First-principles data

- Ba3LaRhO6 (R-3c, #167), at 600 K: r2SCAN meta-GGA 50% quantile of the κL-weighted phonon frequency distribution 57 cm-1, 90% quantile of the κL-weighted phonon frequency distribution 166 cm-1
- MnTiVSe4 (Cm, #8), at 300 K: r2SCAN meta-GGA 50% quantile of the κL-weighted phonon frequency distribution 54 cm-1, 90% quantile of the κL-weighted phonon frequency distribution 124 cm-1